ordered Sn0.2Si0.8 in I-4m2, +2% biaxial strain in the (001) plane by PET-MAD-S 1.6 (machine-learned potential) -> mean atomic volume 23.3 Å3/atom